Computed values

compound & symmetry & theory & net magnetic moment μ [Bohr magnetons per atom] \\
\hline
Fe₄Cu₂Tl₄O₉ & Cm & r²SCAN & 0.0 \\